First-principles data

With r2SCAN+rVV10 shifted to the HSE06 gap, we obtain for FrNa5P2 in Immm a refractive index along the a axis at 589 nm of 2.93, a refractive index n along [010] at λ = 589 nm of 2.58 and a n (E ∥ c, λ = 589 nm) of 3.22.

Calculations on La2SiO5 in C2/c, No. 15 with r2SCAN shifted to the HSE06 gap yield a n(589 nm) at 40° from c of 1.80, a real part of the refractive index at 589 nm with the electric field 31° off the a axis of 1.83 and a refractive index n along [010] at λ = 589 nm of 1.83. Experimentally, La2SiO5 (P21/c) has a refractive index of 1.855 (at 589 nm, middle principal value).

With r2SCAN+rVV10 shifted to the HSE06 gap, we obtain for Cs5AgI4 in I4/mmm, No. 139 a refractive index at 589 nm (E ⊥ c) of 2.41 and a n (E ∥ c, λ = 589 nm) of 1.93.

With r2SCAN shifted to the HSE06 gap, we obtain for Na4CdUO6 in C2/m, No. 12 a refractive index n along [010] at λ = 589 nm of 1.87, a refractive index approximately perpendicular to (001) at a wavelength of 589 nm of 1.95 and a real part of the refractive index at 589 nm with the electric field 4° off the a axis of 1.95.

With r2SCAN shifted to the HSE06 gap with spin–orbit coupling, we obtain for Bi(HSeO3)(SeO3) in Cmc21, No. 36 a refractive index along the a axis at 589 nm of 2.01, a refractive index n along [010] at λ = 589 nm of 1.85 and a n (E ∥ c, λ = 589 nm) of 1.91.

With r2SCAN+rVV10 shifted to the HSE06 gap, we obtain for Na2BiInBr6 in R3 a refractive index at 589 nm (E ⊥ c) of 2.24 and a n (E ∥ c, λ = 589 nm) of 2.25.

With r2SCAN shifted to the HSE06 gap, we obtain for Eu3AuO6 in P-1, No. 2 a real part of the refractive index at 589 nm with the electric field 30° off the a axis of 2.12, a n(589 nm) at 21° from c of 2.35 and a RI at 589 nm (vibration direction 16° from b) of 2.44.

With r2SCAN shifted to the HSE06 gap, we obtain for Li3BaCrN3 in R-3, No. 148 a refractive index at 589 nm (E ⊥ c) of 3.52 and a n (E ∥ c, λ = 589 nm) of 2.16.

Calculations on Li3PdIn2O6 in C2/m, No. 12 with r2SCAN shifted to the HSE06 gap yield a n(589 nm) at 22° from c of 2.25, a real part of the refractive index at 589 nm with the electric field 51° off the a axis of 2.36 and a RI at 589 nm (vibration direction 42° from b) of 2.43.

Calculations on K2BiF5 in Pnma with r2SCAN shifted to the HSE06 gap with spin–orbit coupling yield a refractive index along the a axis at 589 nm of 1.58, a refractive index n along [010] at λ = 589 nm of 1.61 and a n (E ∥ c, λ = 589 nm) of 1.61.

With r2SCAN+U shifted to the HSE06 gap, we obtain for SrMn(PO4)2 in P-1, No. 2 a real part of the refractive index at 589 nm with the electric field 46° off the a axis of 1.89, a RI at 589 nm (vibration direction 41° from b) of 2.10 and a n(589 nm) at 53° from c of 2.16.

With r2SCAN+rVV10 shifted to the HSE06 gap, we obtain for ZrS4Cl6 in P-1 a n(589 nm) at 25° from c of 2.15, a real part of the refractive index at 589 nm with the electric field 57° off the a axis of 2.89 and a RI at 589 nm (vibration direction 36° from b) of 2.99.